Computed values

According to ωB97X-D3(BJ), gaseous RhCp(C2H4)(CO)⁺ (doublet, cation of: carbonyl(cyclopentadienyl)(ethylene)rhodium) has a Hirshfeld spin population on the ethylene ligand of 0.08 and a carbonyl ligand Hirshfeld spin population of 0.06.